O vacancy decorated with 2 H atoms near the amorphous La2O3/amorphous HfO2 interface, 0.5 Å into the amorphous HfO2 from interface 1 by HSE06 (remark: one site in one model; not checked against measurements) → binding energy (positive if bound) relative to 2 free H atoms (charge 0 before and after) 6.56 eV, binding energy (positive if bound) relative to 2 free H atoms (charge -1 before and after) 6.42 eV, binding energy (positive if bound) relative to 2 free H atoms (charge -2 before and after) 6.72 eV, binding energy (positive if bound) relative to 2 free H atoms (Fermi level at the CBM of amorphous La2O3) 6.72 eV
As vacancy complexed with 2 H near the Al2O3/Ga-terminated GaAs(001) heterointerface, 1.7 Å into the GaAs from interface 1, the upper cation-terminated (001) face of GaAs against Al2O3 by HSE06 (remark: one site in one model; includes a wider rearrangement of the stack; not checked against measurements) → binding energy (positive if bound) relative to 2 free H atoms (charge -1 before and after) 6.20 eV